DFT results

formula & space group & system & method & result \\
\hline
Y2TeO6 & P21/c, #14 & at 300 kelvin & r2SCAN meta-GGA & median speed (heat carriers along the worst direction) 2.1 km/s; median lifetime (heat carriers along the worst direction) 8.3 ps \\
GaMnSe3 & Pnma, #62 & at 600 kelvin & r2SCAN meta-GGA & median speed (heat carriers along the best direction) 1.6 km/s; median lifetime (heat carriers along the best direction) 3.7 ps \\
TiZr2S6 & C2/m, #12 & at 300 kelvin & r2SCAN+rVV10 & median speed (heat carriers along the best direction) 3.0 km/s; median lifetime (heat carriers along the best direction) 8.7 ps \\
HfCa2S4 & Cmmm, #65 & at 600 kelvin & r2SCAN meta-GGA & median speed (heat carriers along the worst direction) 1.9 km/s; median lifetime (heat carriers along the worst direction) 5.6 ps \\
ordered InSe0.75S0.25 & P63mc, #186 & at 300 kelvin & r2SCAN+rVV10 & median speed (heat carriers along the best direction) 1.3 km/s; median lifetime (heat carriers along the best direction) 38 ps \\
PdBaTeO6 & P312, #149 & at 600 kelvin & r2SCAN meta-GGA & median speed (heat carriers along the best direction) 2.0 km/s; median lifetime (heat carriers along the best direction) 4.6 ps \\
Cr2SiO4 & Fddd, #70 & at 600 kelvin & r2SCAN+U & median speed (heat carriers along the worst direction) 2.2 km/s; median lifetime (heat carriers along the worst direction) 5.9 ps \\
ZrCu2Te2S & C2/m, #12 & at 300 kelvin & r2SCAN meta-GGA & median speed (heat carriers along the worst direction) 1.3 km/s; median lifetime (heat carriers along the worst direction) 42 ps \\
Ba3V2O18P4 & P-1, #2 & at 300 kelvin & r2SCAN meta-GGA & median speed (heat carriers along the worst direction) 1.4 km/s; median lifetime (heat carriers along the worst direction) 3.4 ps \\
Pt2MgAgO6 & Cmmm, #65 & at 300 kelvin & r2SCAN meta-GGA & median speed (heat carriers along the worst direction) 2.1 km/s; median lifetime (heat carriers along the worst direction) 16 ps \\
ordered MoTe1.5Se0.5 & P3m1, #156 & at 600 kelvin & r2SCAN+rVV10 & median speed (heat carriers along the worst direction) 1.4 km/s; median lifetime (heat carriers along the worst direction) 56 ps \\
Al4CdAs4Se & R3m, #160 & at 600 kelvin & r2SCAN meta-GGA & median speed (heat carriers along the worst direction) 1.8 km/s; median lifetime (heat carriers along the worst direction) 31 ps \\